formula; system; method; remark; areal density of contacts from the film's Zr to the electrode's Si [per nm²]; shortest length of contacts from the film's Zr to the electrode's Si [Å]; mean length of contacts from the film's Zr to the electrode's Si [Å]
MFM capacitor at 0 V (ferroelectric: Pca21 Hf0.5Zr0.5O2 (001), both electrodes: Si-terminated CoSi2 (001)); 4 cation planes thick, ordered alloy, fluorite-type CoSi2 strained to fit the film, abrupt single-domain model, polarization counted from cubic fluorite, at the interface that the polarization points toward; r2SCAN+rVV10; "not checked against measurements; the electrode is strained by up to 5.1%"; 15.1; 2.83; 2.93